BaSrW$_2$O$_6$ (P4/mmm, no. 123) | r2SCAN meta-GGA (remark: doubtful: it includes the strain energy of another functional's geometry) | ΔH$_f$ -2.57 eV/atom
InGa2N3 (Imm2) | DFT (PBEsol) | ΔH$_f$ -0.39 eV/atom
LaScLu$_2$O$_6$ (P3m1, no. 156), 2 + 2 superlattice | DFT (PBE) | ΔH$_f$ -3.45 eV/atom
HgZnTeSe (R3m, no. 160) | r2SCAN+SOC (remark: doubtful: it includes the strain energy of another functional's geometry) | ΔH$_f$ -0.41 eV/atom
ZrTiCr$_2$N$_4$ (P4/mmm, no. 123), 2 + 2 superlattice | DFT (PBE) | ΔH$_f$ -1.04 eV/atom
Mo$_2$W$_2$S$_4$Se$_3$Te (Pm, no. 6), 2 + 2 superlattice | DFT-LDA (remark: doubtful: it includes the strain energy of another functional's geometry) | ΔH$_f$ -0.78 eV/atom
Sc$_2$AlGaN$_4$ (Cm, no. 8), 1 + 1 superlattice | DFT (PBEsol) | ΔH$_f$ -1.36 eV/atom
TiPdCdZn (Pmm2, no. 25) | rSCAN (remark: doubtful: it includes the strain energy of another functional's geometry) | ΔH$_f$ -0.23 eV/atom
Ta$_2$NbVC$_2$ (P3m1, no. 156), 2 + 2 superlattice | revPBE | ΔH$_f$ -0.58 eV/atom
WMoS$_4$ (P$\bar{6}$m2, no. 187) | r2SCAN+rVV10 | ΔH$_f$ -1.02 eV/atom
Ag4TiS4 (I-42m) | PET-MAD-S 1.6 (machine-learned potential) | ΔH$_f$ -0.58 eV/atom
InGa2AsSb2 (P3m1) | PBE+D3 | ΔH$_f$ -0.20 eV/atom
monoclinic InGaAl2AsP2Sb (#6), m/n superlattice, m = 1, n = 1 | DFT (PBEsol) | ΔH$_f$ -0.25 eV/atom
Al$_3$PAs$_2$ (Imm2, no. 44) | PBE+D3(BJ) (remark: doubtful: it includes the strain energy of another functional's geometry) | ΔH$_f$ -0.47 eV/atom
TaSnC$_2$ (P6$_3$mc, no. 186) | DFT (PBE) (remark: doubtful: it includes the strain energy of another functional's geometry) | ΔH$_f$ 0.52 eV/atom
Co$_2$Cu$_2$AlGaAs$_2$ (Pm, no. 6), 1 + 1 superlattice | DFT (PBE) | ΔH$_f$ -0.14 eV/atom
SrCaH$_4$ (P4/mmm, no. 123), 1 + 1 superlattice | DFT (PBEsol) | ΔH$_f$ -0.55 eV/atom
HgZnTe2 (P3m1) | MACE-MPA-0 (machine-learned potential) | ΔH$_f$ -0.32 eV/atom
CoPdNi$_2$Ge$_2$Si$_2$ (Pm, no. 6), 1 + 1 superlattice | PET-OMat-S (machine-learned potential) | ΔH$_f$ -0.39 eV/atom
Ga$_2$AlInN$_2$As$_2$ (P3m1, no. 156), 2 + 2 superlattice | PET-OMat-S (machine-learned potential) | ΔH$_f$ -0.04 eV/atom
SrEuTl$_4$ (P$\bar{6}$m2, no. 187), 1 + 1 superlattice | DFT (PBEsol) | ΔH$_f$ -0.39 eV/atom
Ni$_2$SeS (P$\bar{6}$m2, no. 187), 1 + 1 superlattice | PET-OMat-S (machine-learned potential) | ΔH$_f$ -0.24 eV/atom
InScGaAlO6 (R3), 1 + 1 superlattice | r2SCAN meta-GGA (remark: doubtful: it includes the strain energy of another functional's geometry) | ΔH$_f$ -2.75 eV/atom
CsLuScCAs (P4mm, no. 99), 2 + 2 superlattice | DFT (PBEsol) | ΔH$_f$ -0.39 eV/atom
HfNbVTiSi8 (Amm2), 2 + 2 superlattice | DFT-LDA (remark: doubtful: it includes the strain energy of another functional's geometry) | ΔH$_f$ -0.54 eV/atom
In$_3$NPAs (P3m1, no. 156) | PET-OMat-S (machine-learned potential) | ΔH$_f$ 0.03 eV/atom
InGaTe$_2$, isolated sheet | PET-MAD-S 1.6+D3(BJ) (machine-learned potential) | ΔH$_f$ -0.37 eV/atom
Hf$_2$Zn (I4/mmm, no. 139) | PET-OMat-S (machine-learned potential) | ΔH$_f$ -0.18 eV/atom
In$_6$P$_5$As (Cm, no. 8) | DFT (PBE) (remark: doubtful: it includes the strain energy of another functional's geometry) | ΔH$_f$ -0.25 eV/atom
In$_3$PAs$_2$ (Imm2, no. 44) | r2SCAN meta-GGA (remark: doubtful: it includes the strain energy of another functional's geometry) | ΔH$_f$ -0.39 eV/atom
ZrTiSi$_2$N$_4$O$_2$ (P1, no. 1), 1 + 1 superlattice | WC | ΔH$_f$ -1.91 eV/atom
Na$_2$Ag$_2$TeSe (P4mm, no. 99), 1 + 1 superlattice | MS2 (remark: doubtful: it includes the strain energy of another functional's geometry) | ΔH$_f$ -0.58 eV/atom